First-principles data

crystal & case & theory & remark & energy relative to 0.75 rock-salt SrO + 0.25 rock-salt BaO [meV per formula unit] \\
\hline
SrO/BaO superlattice (rock salt, (110) orientation) & 3 and 1 cation planes in turn, stress-free & HSE06 on r2SCAN+rVV10 geometries & not checked against measurements & 49.6 \\